Calculated properties

crystal & symmetry & case & theory & remark & result \\
\hline
Ca-Pd-Bi compound Ca$_3$Pd$_4$Bi$_2$ & C2/m, no. 12 & - & hybrid DFT (HSE06) & - & density of states N(E) averaged over approximately E$_F$ ± 0.2 eV 0.214 states/eV per atom \\
Gd-Cu-Ga compound GdCuGa$_3$ & I4mm, no. 107 & - & HSE12 & - & density of states N(E) averaged over approximately E$_F$ ± 0.2 eV 0.185 states/eV per atom; degree of spin polarisation around E$_F$ -14.25 %; largest single-site spin moment (m$_{max}$) 7.141 μ_B \\
Ca-Nb-Rh compound CaNbRh$_2$ & P4/mmm, no. 123 & (110)-oriented surface, film thickness 8.9 Å & DFT (r2SCAN) & - & density of states N(E) averaged over approximately E$_F$ ± 0.2 eV 0.753 states/eV per atom \\
Mn$_8$N (manganese nitride) & - & (111)-cut slab, ~8 Å thick & DFT (r2SCAN) & doubtful: the cell isn't fully relaxed & density of states N(E) averaged over approximately E$_F$ ± 0.2 eV 0.714 states/eV per atom; degree of spin polarisation around E$_F$ -11.44 %; largest single-site spin moment (m$_{max}$) 3.726 μ_B \\
Nb$_2$Se (niobium selenide) & P4/nmm, no. 129 & - & r2SCAN-L & - & density of states N(E) averaged over approximately E$_F$ ± 0.2 eV 0.618 states/eV per atom \\
W-Pt-Ni compound WPtNi & I4mm, no. 107 & (100)-oriented surface, film thickness 5.4 Å & DFT (PBEsol) & - & density of states N(E) averaged over approximately E$_F$ ± 0.2 eV 1.234 states/eV per atom \\
Ta-Mo-Co compound Ta$_6$Mo$_5$Co & Immm, no. 71 & (001)-oriented surface, film thickness 20.2 Å & DFT (PBEsol) & - & density of states N(E) averaged over approximately E$_F$ ± 0.2 eV 0.740 states/eV per atom \\
Au5Al & P-62m & (10-10) surface, 8.6 Å film & HSE12s & - & density of states N(E) averaged over approximately E$_F$ ± 0.2 eV 0.268 states/eV per atom \\
TiGe (titanium germanide) & Cmcm, no. 63 & (001)-oriented surface, film thickness 9.2 Å & DFT (r2SCAN) & - & density of states N(E) averaged over approximately E$_F$ ± 0.2 eV 0.382 states/eV per atom \\
Hf$_2$TiSe$_4$Te$_2$ & C2/m, no. 12 & - & optB86b-vdW & - & density of states N(E) averaged over approximately E$_F$ ± 0.2 eV 0.274 states/eV per atom \\
TaRhNiCu & I-4m2 & (100) surface, 5.7 Å film & DFT (r2SCAN) & - & density of states N(E) averaged over approximately E$_F$ ± 0.2 eV 0.921 states/eV per atom \\
Co-Pd-Al compound CoPd$_2$Al$_3$ & P4/mmm, no. 123 & (101)-oriented surface, film thickness 11.1 Å & DFT (r2SCAN) & - & density of states N(E) averaged over approximately E$_F$ ± 0.2 eV 0.456 states/eV per atom; degree of spin polarisation around E$_F$ -8.95 %; largest single-site spin moment (m$_{max}$) 0.853 μ_B \\
Ca-Pd-Cu compound Ca$_3$PdCu & - & (010)-cut slab, ~8 Å thick, indexed on the ordered crystal's axes, outermost Ca replaced by Sr & WC & - & density of states N(E) averaged over approximately E$_F$ ± 0.2 eV 0.526 states/eV per atom \\
Hf-Au-Zn compound HfAuZn$_4$ & P6/mmm, no. 191 & (11-20)-oriented surface, film thickness 4.3 Å & r2SCAN+D3(BJ)+SOC & - & density of states N(E) averaged over approximately E$_F$ ± 0.2 eV 0.621 states/eV per atom \\
Zr-Fe-Rh compound Zr$_3$Fe$_2$Rh & P4/mmm, no. 123 & (110)-oriented surface, film thickness 9.0 Å & r2SCAN+rVV10 & - & density of states N(E) averaged over approximately E$_F$ ± 0.2 eV 0.823 states/eV per atom; degree of spin polarisation around E$_F$ -39.63 %; largest single-site spin moment (m$_{max}$) 2.493 μ_B \\
ZrPo & P63/mmc & (10-10) surface, 13.0 Å film & BEEF-vdW & - & density of states N(E) averaged over approximately E$_F$ ± 0.2 eV 0.538 states/eV per atom \\